{"compound": "AlCl3", "space_group": "C2/m", "system": "under -1.5% of biaxial strain in the (001) plane", "method": "PBEsol0", "calculated largest energy gap near the Fermi level [eV]": 7.228, "calculated energy of the lowest unoccupied state relative to the highest occupied state [eV]": 7.228}